First-principles data

polar orthorhombic (Pca21) ZrO2 with Ca on 3.12% of the cation sites and compensating vacancies on 1.56% of the O sites ((111) film at +3% biaxial strain, one quasi-random Zr31CaO63 cell, uniform polarization reversal with the polar and spacer layers swapping roles) was studied in LDA (remark: not checked against measurements), where its ferroelectric switching barrier equals 16.8 meV per formula unit, its energy of the switched state relative to the initial state, with the dopant sites unchanged equals 11.2 meV per formula unit and its spontaneous polarisation along c, taken as half the switched charge equals 42.2 μC cm⁻².
Within r2SCAN+rVV10, wz-AlN with a cation-site Gd concentration of 16.7% (biaxially strained (-3%) (0001) film, single Al40Gd8N48 SQS, coherent polarization reversal through the layered hexagonal phase) (remark: not checked against measurements) is found to have a ferroelectric switching barrier of 576.0 meV per formula unit and an energy of the switched state relative to the initial state, with the dopant sites unchanged of 9.7 meV per formula unit.
Within HSE06 on r2SCAN+rVV10 geometries, polar orthorhombic (Pca21) ZrO2 with Y on 6.25% of the cation sites and Ta on 6.25% of the cation sites (no applied stress, one quasirandom Zr28Y2Ta2O64 supercell, single-domain homogeneous reversal, Pbcm-mediated, O crossing from one side of the cation planes to the other) (remark: not checked against measurements) is found to have a ferroelectric switching barrier of 159.7 meV per formula unit.
ZrO2 in the polar orthorhombic Pca2_1 structure with Gd replacing 6.25% and Ge replacing 3.12% of the cations, charge-balanced by vacancies on 1.56% of the O sites (fully relaxed at zero stress, one Zr29Gd2GeO63 special quasirandom structure, uniform switching path that exchanges the polar and spacer layers) was studied in LDA (remark: not checked against measurements), where its ferroelectric switching barrier equals 31.2 meV per formula unit, its energy of the switched state relative to the initial state, with the dopant sites unchanged equals 24.4 meV per formula unit and its spontaneous polarisation along c, taken as half the switched charge equals 47.4 μC cm⁻².